Formula; Space group; Case; Method; Remark; Result
Pt₂Co₇TaTi₂; P2/m, No. 10; Cu-on-Co substitution (next to 8 Co, 2 Ta and 2 Ti), 1 out of 14; PBEsol; doubtful: it relaxed to a cell whose proportions differ from the given one's by over 8%; "N(E) within ~0.4 eV of E_F 0.944 states/eV per atom; spin polarization ratio near the Fermi energy -28.33 %; total spin moment per cell 6.755 μ_B; largest single-site spin moment (m_max) 0.774 μ_B"
ZnCd₃S₃Se; Amm2, No. 38; Hg-on-Cd substitution (next to 2 S and 2 Se), 1 out of 12; r2SCAN+D4; doubtful: it includes the strain energy of another functional's geometry; energy of substitution 1.13 eV